Computed values

formula  symmetry  system  functional  spectral width of the emission at T = 300 K (h⁺ capture, initial q = 0) [eV]
Sc(TeO3)F  #52  H interstitial defect  r2SCAN with HSE06 band edges  0.78